formula, space group, system, functional, remark, result
amorphous phase of In-Ga-Zn-O with 1:3:2 cation stoichiometry, -, "Zn atom (bonded to 4 O; 3.61 Å from the defect) at interstitial H (charge -1; as H on metal; nearest metals Ga at 1.5 Å, Zn at 2.5 Å, In at 2.5 Å, Ga at 3.0 Å and Zn at 3.4 Å)", LAK on r²SCAN geometries, "such values missed their lab check; a learned potential made the glass; usually not the lowest form at this charge; the sign means little, as η is near 1", electric quadrupole interaction constant C_Q(⁶⁷Zn) 18.3 MHz
amorphous In-Zn oxide (In:Zn = 1:2), -, "O atom (neighbours Zn at 1.97 Å (which has 4 O), Zn at 2.01 Å (3 O), In at 2.21 Å (5 O), In at 2.27 Å (6 O); 3.26 Å from the defect) at an O vacancy (charge +1; the missing O was bonded to 3 Zn; nearest metals Zn at 1.7 Å, Zn at 1.8 Å, Zn at 2.1 Å, Zn at 2.9 Å and Zn at 3.2 Å)", LAK on r²SCAN geometries, a learned potential made the glass; it may ionize in a larger cell; this form is never the stable one in HSE06, Ns↑ − Ns↓ in the atom's PAW sphere 0.006 electrons; p-electron spin moment of the atom within its PAW sphere 0.045 electrons
reaction NbCp(CO)3* → NbCp(CO)2* + CO* on Si-terminated NbSi2(10-12), -, -, harmonic transition-state theory on optB88-vdW//rev-vdW-DF2, "the same calculation in rev-vdW-DF2 missed its lab check on barriers; the barrier may be too low, as DFT didn't follow the whole path; the barrier may be far too high, as the path may not begin at the reactant's lowest pose; an earlier saddle may be higher", base-10 logarithm of the per-site reverse rate constant in s⁻¹ at 300 °C and unit coverages 4.6
β-Si₃N₄, P6₃/m, "migration of the potassium interstitial, path: the lowest for long-range travel along one line, charge +1", DFT (PBEsol), not checked against measurements, "barrier height for migration 0.10 eV; volume of migration, defined as +∂Em/∂p 0.1 Å^3; slope of migration energy vs. tensile biaxial strain in the (001) plane -14 meV/%; slope of the hopping barrier versus tensile strain for uniaxial loading along [100] -4 meV/%"